Calculated properties

compound  space group  system  theory  remark  result
tetragonal ordered Au2Te0.5Se2.5  I4/m  -  optB88-vdW  -  D(E) averaged from about 0.2 eV below to about 0.2 eV above E_F 0.425 states/eV per atom
monoclinic MgCd2ZnSSe3  Pm  -  r2SCAN+SOC  -  volume per atom 25.7 Å³ per atom
orthorhombic ordered Sn0.25Si0.25Ge0.5  Pmm2  -1.6% [100] uniaxial strain  GFN1-xTB (tight binding)  -  volume per atom 25.4 Å³ per atom
orthorhombic Ca2MgBiAs  Cmc2_1  -  PET-OMat-S (machine-learned potential)  -  lowest q = 0 optical phonon frequency ν_opt (minus sign if imaginary) 55.86 cm⁻¹; mean phonon thermal conductivity κ_ph at a temperature of 300 K 1.098 W/mK; average κ_L at 300 K (isotopically pure) 1.109 W/mK
CoNiP  P4/nmm  -  PBEsol  -  lowest q = 0 optical phonon frequency ν_opt (minus sign if imaginary) 103.2 cm⁻¹
rhombohedral Ga3In2S2  R-3m  -  PBEsol  without LO-TO splitting  ω_max(Γ) 212 cm⁻¹
rhombohedral Ni5Al2  R-3m  -  r2SCAN  -  D(E) averaged from about 0.2 eV below to about 0.2 eV above E_F 0.579 states/eV per atom
hexagonal Ti2ZnN  P6_3/mmc  +2% (0001) biaxial strain  WC  -  D(E) averaged from about 0.2 eV below to about 0.2 eV above E_F 0.485 states/eV per atom
tetragonal ordered AuBr0.5I0.5  P-42_1m  -  r2SCAN+D3(BJ)  -  volume per atom 29.8 Å³ per atom
tetragonal CaCu3B  P4mm  -  HSE06  without LO-TO splitting  ω_max(Γ) 507 cm⁻¹
tetragonal YHfZr2N  P4/mmm  -  MS2  -  calculated energy gap 0.00 eV
MgCrBr6  R-3  -  r2SCAN  -  E_form -1.16 eV/atom